- the gas-phase ion-pair formation e⁻ + AlCl(OH)2 → Al(OH)2⁺ + Cl⁻ + e⁻: CCSD(T)//ωB97X-D3(BJ) (remark: not checked against measurements; a structure keeps a stray imaginary mode) reaction threshold energy from thermochemistry at 0 K 8.83 eV
- dissociative electron ionization of gaseous Al(allyl) to Al⁺, an allyl radical and 2 electrons: CCSD(T)//ωB97X-D3(BJ) (remark: not checked against measurements) reaction threshold energy from thermochemistry at 0 K 8.62 eV
- the gas-phase ion-pair formation e⁻ + c-Si6H12 → H11Si6⁺ (SMILES [SiH]1[SiH2][SiH2][SiH2][SiH2][SiH2]1) + H⁻ + e⁻, parent molecule: cyclohexasilane: PBE0-D3(BJ)//ωB97X-D3(BJ) (remark: not checked against measurements) reaction threshold energy from thermochemistry at 0 K 9.35 eV
- gas-phase dissociative ionization e⁻ + Mo(NtBu) → Mo + NtBu⁺ (rearranged) + 2 e⁻: B2GP-PLYP-D3(BJ)//ωB97X-D3(BJ) (remark: not checked against measurements; a ground state's spin is unsure; spin-contaminated) reaction threshold energy from thermochemistry at 0 K 9.73 eV
- the gas-phase dissociative ionization e⁻ + H3PO4 → PO(OH)2 + OH⁺ + 2 e⁻, parent molecule: phosphoric acid: r2SCAN-D4//ωB97X-D3(BJ) (remark: not checked against measurements) reaction threshold energy from thermochemistry at 0 K 17.88 eV
- gas-phase dissociative electron attachment e⁻ + ZnCl(NEt2) → Zn(NEt2)⁻ + Cl: r2SCAN-D4//ωB97X-D3(BJ) (remark: not checked against measurements) reaction threshold energy from thermochemistry at 0 K 3.36 eV
- reaction Ga(GeH₃)Cl₂(g) + e⁻ → GaCl₂⁻(g) + GeH₃(g): CCSD(T)//ωB97X-D3(BJ) (remark: not checked against measurements) reaction threshold energy from thermochemistry at 0 K -0.21 eV
- gas-phase dissociative ionization e⁻ + HfCpBr → HfBr⁺ + Cp + 2 e⁻: B2GP-PLYP-D3(BJ)//ωB97X-D3(BJ) (remark: not checked against measurements; a ground state's spin is unsure) reaction threshold energy from thermochemistry at 0 K 11.68 eV